DFT results

With PBEsol, we obtain for O$_\text{C}$ (site 3 of 7) in vanadium tantalum niobium carbide V$_{2}$Ta$_{3}$Nb$_{2}$C$_{7}$ in R3m, no. 160 (4.76% O substitution) a N(E) within ~0.4 eV of E$_{F}$ of 0.382 states/eV per atom.

Calculations on Ti2CAs in R-3m with r2SCAN+SOC (remark: doubtful: it includes the strain energy of another functional's geometry) yield a heat of formation of -0.97 eV/atom.

With PBEsol, we obtain for Ni$_{6}$TiSiGe$_{3}$ in P-6m2, no. 187 a N(E) within ~0.4 eV of E$_{F}$ of 0.590 states/eV per atom and a ΔE$_{mix}$ vs. P-6m2 Ni$_{6}$TiGe$_{4}$ and P-6m2 Ni$_{6}$TiSi$_{4}$ of -17.94 meV/atom.

Calculations on InAlPAs in I212121 with TASK yield a calculated largest energy gap near the Fermi level of 2.446 eV and a calculated energy of the lowest unoccupied state relative to the highest occupied state of 2.446 eV.

Calculations on neutral Va$_\text{Cd}$ (site 1 of 2) in cadmium monoxide in P6$_{3}$mc, no. 186 (in the oxygen-rich limit, using a cell of 32 atoms) with PBEsol yield an E$_{f}$ of 3.00 eV.

Calculations on Ga$_\text{Cu}$ (next to 2 Ag, 6 Cu and 4 Pd) in Pd-Ag-Cu compound Pd$_{2}$AgCu$_{5}$ in I4/mmm, no. 139 (1 of 20 replaced) with PBEsol yield a substitution energy E$_{sub}$ of -1.23 eV.

Calculations on a (10-10)-oriented surface of Sc-Co-Al-Sn compound Sc$_{3}$CoAl$_{3}$Sn$_{2}$ in P-62m, no. 189 (18.0-Å-thick slab) with r2SCAN+rVV10 yield a N(E) within ~0.2 eV of E$_{F}$ of 0.380 states/eV per atom.

With HSE06, we obtain for a (001)-oriented surface of Zr-Nb-Rh compound Zr$_{6}$NbRh$_{5}$ in Immm, no. 71 (20.6-Å-thick slab) (remark: doubtful: it includes the strain energy of another functional's geometry) a surface formation energy of 1.57 J m⁻².